trigonal Ta₂K₃PO₉ (space group P-3m1) was studied in optB88-vdW, where its volume equals 11.4 Å³ per atom.
monoclinic TaLa₂NaO₆ (space group P2₁/c) (-0.8% (010) biaxial strain) was studied in CHGNet 0.3.0 (machine-learned potential), where its volume equals 14.1 Å³ per atom.